DFT results

We ran DFT-r2SCAN on Sc₃Zn [Pm3̄m] and found that its stiffness matrix element C44 is 44.73 GPa, its νH is 0.252, its polycrystalline longitudinal sound velocity is 5.322 km s⁻¹, its S-wave velocity of the polycrystalline material is 3.064 km s⁻¹ and its Debye temperature (elastic) is 366.1 K.
When RbKTiCl₆ [I4̄] (in the unit cell of RbKZrCl₆) is calculated with PET-OMAD-S+D3(BJ) (machine-learned potential), the stiffness matrix element C44 is 8.04 GPa, the νH is 0.236, the polycrystalline longitudinal sound velocity is 2.693 km s⁻¹, the S-wave velocity of the polycrystalline material is 1.584 km s⁻¹ and the Debye temperature (elastic) is 176.1 K.
When Pb₂SnTiO₆ [Fm3̄m] is calculated with DFT-PBEsol, the stiffness matrix element C44 is 31.05 GPa, the νH is 0.374, the polycrystalline longitudinal sound velocity is 5.231 km s⁻¹, the S-wave velocity of the polycrystalline material is 2.347 km s⁻¹ and the Debye temperature (elastic) is 337.1 K.
When BaMgAg₂V₂O₈ [P3̄] is calculated with PET-OMat-S (machine-learned potential), the stiffness matrix element C44 is 24.66 GPa, the νH is 0.344, the polycrystalline longitudinal sound velocity is 4.786 km s⁻¹, the S-wave velocity of the polycrystalline material is 2.331 km s⁻¹ and the Debye temperature (elastic) is 321.6 K.
We ran PET-OMat-S (machine-learned potential) on InGa2Al3N6 [P3m1] and found that its stiffness matrix element C44 is 89.15 GPa, its νH is 0.246, its HV (empirical estimate) is 15.57 GPa, its polycrystalline longitudinal sound velocity is 7.907 km s⁻¹, its S-wave velocity of the polycrystalline material is 4.589 km s⁻¹ and its Debye temperature (elastic) is 665.0 K.
We ran DFT (LDA) on GaBiS2 [R-3m] and found that its stiffness matrix element C44 is 53.84 GPa, its νH is 0.214, its polycrystalline longitudinal sound velocity is 3.848 km s⁻¹, its S-wave velocity of the polycrystalline material is 2.321 km s⁻¹ and its Debye temperature (elastic) is 271.1 K.
When MnZn₃Pt₁₂ [Im3̄m] is calculated with DFT-r2SCAN, the stiffness matrix element C44 is 100.8 GPa, the maximum local spin moment is 4.112 Bohr magnetons, the νH is 0.349, the polycrystalline longitudinal sound velocity is 4.311 km s⁻¹, the S-wave velocity of the polycrystalline material is 2.077 km s⁻¹ and the Debye temperature (elastic) is 283.0 K.
We ran SevenNet-0+D3(BJ) (machine-learned potential) on In₂SnI₆ [R3] and found that its stiffness matrix element C44 is 4.45 GPa and its νH is 0.356.
When Zr4NbN4 [I4/m] is calculated with PET-OMAD-S (machine-learned potential), the stiffness matrix element C44 is 75.65 GPa, the νH is 0.291, the polycrystalline longitudinal sound velocity is 6.816 km s⁻¹, the S-wave velocity of the polycrystalline material is 3.700 km s⁻¹ and the Debye temperature (elastic) is 526.6 K.
When TiW₈ [I4/mmm] is calculated with EAM (force field), the stiffness matrix element C44 is 149.6 GPa, the νH is 0.280, the polycrystalline longitudinal sound velocity is 5.144 km s⁻¹, the S-wave velocity of the polycrystalline material is 2.842 km s⁻¹ and the Debye temperature (elastic) is 374.1 K.
When TaNbW₂C₃ [R3m] is calculated with PET-OMat-S (machine-learned potential), the stiffness matrix element C44 is 74.54 GPa, the νH is 0.338, the polycrystalline longitudinal sound velocity is 5.622 km s⁻¹, the S-wave velocity of the polycrystalline material is 2.784 km s⁻¹ and the Debye temperature (elastic) is 406.6 K.
We ran MACE-MPA-0 (machine-learned potential) on Mn2Fe5Zn [I4/mmm] and found that its stiffness matrix element C44 is 113.8 GPa, its νH is 0.294, its polycrystalline longitudinal sound velocity is 5.366 km s⁻¹, its S-wave velocity of the polycrystalline material is 2.897 km s⁻¹ and its Debye temperature (elastic) is 425.7 K.
We ran PET-OMat-S (machine-learned potential) on SrAuZn₂Ga [I4mm] and found that its stiffness matrix element C44 is 21.83 GPa, its νH is 0.347, its polycrystalline longitudinal sound velocity is 3.297 km s⁻¹, its S-wave velocity of the polycrystalline material is 1.594 km s⁻¹ and its Debye temperature (elastic) is 191.9 K.
When CoNi2Pd2 [I4/mmm] is calculated with EAM (force field), the stiffness matrix element C44 is 81.34 GPa, the νH is 0.354, the polycrystalline longitudinal sound velocity is 4.770 km s⁻¹, the S-wave velocity of the polycrystalline material is 2.269 km s⁻¹ and the Debye temperature (elastic) is 325.9 K.
When FeNi₄In₅ [P4/mmm] is calculated with SevenNet-l3i5 (machine-learned potential), the stiffness matrix element C44 is 38.37 GPa and the νH is 0.422.
When Cd2Al2Te5 [P-3m1] is calculated with MACE-MPA-0+D3(BJ) (machine-learned potential), the stiffness matrix element C44 is 6.19 GPa and the νH is 0.364.
When La₄PSe₃ [I4/mmm] is calculated with PET-MAD-S 1.6 (machine-learned potential), the stiffness matrix element C44 is 19.92 GPa, the νH is 0.278, the polycrystalline longitudinal sound velocity is 4.410 km s⁻¹, the S-wave velocity of the polycrystalline material is 2.445 km s⁻¹ and the Debye temperature (elastic) is 266.5 K.
When Fe₂ZnAl [I4/mmm] (FM state) is calculated with DFT-PBEsol, the stiffness matrix element C44 is 93.29 GPa and the maximum local spin moment is 2.227 Bohr magnetons.
We ran MACE-MPA-0 (machine-learned potential) on In3GaGe4O14 [R-3m] and found that its stiffness matrix element C44 is 106.0 GPa, its νH is 0.336, its polycrystalline longitudinal sound velocity is 6.462 km s⁻¹, its S-wave velocity of the polycrystalline material is 3.213 km s⁻¹ and its Debye temperature (elastic) is 487.3 K.
We ran SevenNet-l3i5 (machine-learned potential) on SbRhF₆ [R3̄] and found that its stiffness matrix element C44 is 26.40 GPa, its νH is 0.184, its polycrystalline longitudinal sound velocity is 3.108 km s⁻¹, its S-wave velocity of the polycrystalline material is 1.935 km s⁻¹ and its Debye temperature (elastic) is 253.4 K.
We ran MACE-MPA-0 (machine-learned potential) on Cu2TlIn5P4S4 [I-42m] and found that its stiffness matrix element C44 is 31.94 GPa, its νH is 0.337, its polycrystalline longitudinal sound velocity is 4.341 km s⁻¹, its S-wave velocity of the polycrystalline material is 2.154 km s⁻¹ and its Debye temperature (elastic) is 248.0 K.
We ran PET-OMat-S (machine-learned potential) on HfTiN [P4/nmm] and found that its stiffness matrix element C44 is 119.2 GPa, its νH is 0.239, its polycrystalline longitudinal sound velocity is 5.725 km s⁻¹, its S-wave velocity of the polycrystalline material is 3.352 km s⁻¹ and its Debye temperature (elastic) is 461.7 K.
We ran PET-MAD-S 1.6 (machine-learned potential) on SrAuBi [P6̄m2] and found that its stiffness matrix element C44 is 18.03 GPa, its νH is 0.294, its polycrystalline longitudinal sound velocity is 2.908 km s⁻¹, its S-wave velocity of the polycrystalline material is 1.571 km s⁻¹ and its Debye temperature (elastic) is 167.4 K.
We ran MACE-MPA-0 (machine-learned potential) on Fe₂AsCl [R3m] and found that its stiffness matrix element C44 is 26.39 GPa, its νH is 0.296, its polycrystalline longitudinal sound velocity is 4.143 km s⁻¹, its S-wave velocity of the polycrystalline material is 2.230 km s⁻¹ and its Debye temperature (elastic) is 287.3 K.